First-principles data

Zn3Cd2HgTe6 [P3m1] by HSE06 => density 5.975 g/cm³, mean distance to the nearest neighbour 2.718 Å, lattice constant a 4.487 Å, lattice constant c 22.11 Å, mean distance from the Zn site to its 4 nearest neighbours 2.702 Å
NiZn2 [P-3m1] by r²SCAN => density 8.353 g/cm³, mean distance to the nearest neighbour 2.485 Å, lattice constant a 2.641 Å, lattice constant c 6.237 Å, mean distance from the Ni site to its 12 nearest neighbours 2.563 Å
tetragonal AgZn$_2$AlO$_4$ [I$\bar{4}$2m] by r²SCAN => density 5.648 g/cm³, mean distance to the nearest neighbour 1.891 Å, lattice constant a 4.817 Å, lattice constant c 8.353 Å, mean distance from O to its 4 nearest neighbours 2.015 Å
Ba2Al3GaSe8 [Pm] by r²SCAN => density 4.281 g/cm³, mean distance to the nearest neighbour 2.536 Å, lattice constant a 6.232 Å, lattice constant b 11.49 Å, lattice constant c 6.515 Å, β of the conventional cell 118.5 °
Ge2BiSbSe6 [R3] by r2SCAN+D3(BJ) => density 5.776 g/cm³, mean distance to the nearest neighbour 2.485 Å, lattice constant a 6.819 Å, lattice constant c 20.34 Å, mean distance from Bi to its 6 nearest neighbours 2.974 Å, mean distance from Sb to its 6 nearest neighbours 2.917 Å
monoclinic KRbAuBr$_3$Cl [Pm] by r²SCAN => density 4.073 g/cm³, mean distance to the nearest neighbour 2.750 Å, lattice constant a 7.377 Å, lattice constant b 4.325 Å, lattice constant c 7.631 Å, β of the conventional cell 92.34 °
rhombohedral ZnSnS$_3$ [R$\bar{3}$] by r²SCAN => density 4.211 g/cm³, mean distance to the nearest neighbour 2.327 Å, lattice constant a 6.381 Å, lattice constant c 18.80 Å, mean distance from the S site to its 4 nearest neighbours 2.732 Å
orthorhombic Hf$_2$Nb$_2$N$_3$ [Imm2] by r²SCAN => density 11.04 g/cm³, mean distance to the nearest neighbour 2.173 Å, lattice constant a 4.447 Å, lattice constant b 4.470 Å, lattice constant c 8.854 Å, mean distance from the Nb site to its first shell of neighbours 2.225 Å
KGaGeSeS3 [P1] by r²SCAN => density 3.053 g/cm³, mean distance to the nearest neighbour 2.383 Å, lattice constant a 6.326 Å, lattice constant b 6.376 Å, lattice constant c 6.450 Å, mean distance from the K site to its 4 nearest neighbours 3.087 Å
tetragonal CuAlSiSe$_4$ [I$\bar{4}$] by r²SCAN => density 4.432 g/cm³, mean distance to the nearest neighbour 2.327 Å, lattice constant a 5.627 Å, lattice constant c 10.28 Å, mean distance from the Al site to its 4 nearest neighbours 2.408 Å; vs expt.: CuAlSiSe4 (tetragonal): density = 4.23 g/cm³
rhombohedral NaLaTe$_2$ [R$\bar{3}$m] by r²SCAN => density 4.959 g/cm³, mean distance to the nearest neighbour 3.254 Å, lattice constant a 4.644 Å, lattice constant c 22.43 Å, mean distance from the Na site to its 6 nearest neighbours 3.299 Å
monoclinic La$_3$Y$_3$In$_2$GaGe$_3$ [C2] by r²SCAN => density 6.143 g/cm³, mean distance to the nearest neighbour 2.914 Å, lattice constant a 9.526 Å, lattice constant b 11.38 Å, lattice constant c 6.181 Å, β of the conventional cell 104.4 °
hexagonal HfZr$_2$N$_3$ [P$\bar{6}$m2] by r²SCAN => density 9.363 g/cm³, mean distance to the nearest neighbour 2.279 Å, lattice constant a 3.171 Å, lattice constant c 16.41 Å, mean distance from the Zr site to its 6 nearest neighbours 2.293 Å
monoclinic Ge$_4$Sn$_3$C [Pm] by r²SCAN => density 5.726 g/cm³, mean distance to the nearest neighbour 2.315 Å, lattice constant a 7.065 Å, lattice constant b 4.047 Å, lattice constant c 7.108 Å, β of the conventional cell 110.0 °
Ga5P3As2 [Imm2] by r²SCAN => density 4.630 g/cm³, mean distance to the nearest neighbour 2.376 Å, lattice constant a 3.921 Å, lattice constant b 19.58 Å, lattice constant c 5.525 Å, mean distance from the Ga site to its 4 nearest neighbours 2.398 Å
cubic Hf$_3$TiCN$_3$ [Pm$\bar{3}$m] by r²SCAN => density 11.61 g/cm³, mean distance to the nearest neighbour 2.251 Å, lattice constant a 4.501 Å, mean distance from the Ti site to its 6 nearest neighbours 2.251 Å